Calculated properties

Formula  Space group  Case  Method  Electron effective mass m* [m₀]
monoclinic InGaAl2N4  Cm, No. 8  (001)-plane biaxial strain: -1%  GGA-PBEsol  0.20